{"formula": "a-HfO₂ (6.7 OH/nm²)", "case": "tris(methylcyclopentadienyl)yttrium adsorbed on a full inhibitor layer of (dimethylamino)trimethylsilane (bound by SiMe3(NMe2) + H* → SiC3H9* + C2H7N; 2.5 per nm²), less one molecule per cell,, 1.19 nm² periodic slab model", "xc": "transition-state theory on r2SCAN+rVV10", "remark": "not checked against measurements; one patch of a glass that a learned potential made; with estimated vibrations", "Ea(molecular desorption, 250 °C) in the Arrhenius rate law [eV]": 0.98, "log10(ν_des / s⁻¹) for desorption of the intact molecule at 250 °C": 18.2, "decadic logarithm of the molecular desorption rate constant in s⁻¹ at 150 °C": 6.5, "decadic logarithm of the molecular desorption rate constant in s⁻¹ at 250 °C": 8.8, "decadic logarithm of the molecular desorption rate constant in s⁻¹ at 350 °C": 10.3}